{"compound": "oxidation of the Si-Si bond in the SiF₃-SiF₃ cluster (a model for silicon) by H₂O₂ in aqueous medium", "system": "microsolvated by 3 additional H2O, c(etchant) = 1 mol/L, oxidation in multiple steps", "method": "ωB97M-V/SMD//B3LYP-D4", "remark": "this method missed its lab check", "G_rel (TS5, H transfer, 25 °C, zero at separated reactants) [kJ mol⁻¹]": -0.5, "G_rel of the 5th intermediate (adduct, T = 25 °C, referenced to separated reactants) [kJ mol⁻¹]": -4.5, "Gibbs free energy of intermediate 6 (adduct) relative to the separated reactants at 25 °C [kJ mol⁻¹]": -8.7, "Gibbs energy of the seventh transition state relative to the separated reactants (2 Si-O bonds form, Si-Si breaks, O-O breaks and H transfer, 25 °C) [kJ/mol]": 9.7, "ΔG of the product complex vs. separated reactants (25 °C) [kJ mol⁻¹]": -599.2}